First-principles data

When Al4PAs3 in Pmm2 is calculated with PBE, the ΔHf is -0.5 eV/atom.
When SiGe in R3m is calculated with PBE, the ΔHf is 0.0 eV/atom.
When trigonal C5Si5SnZr in P3m1 is calculated with PET-OMat-S (machine-learned potential), the ΔHf is 0.1 eV/atom.
When rhombohedral Co5Dy2V12 in R-3m is calculated with PBE, the ΔHf is 0.1 eV/atom.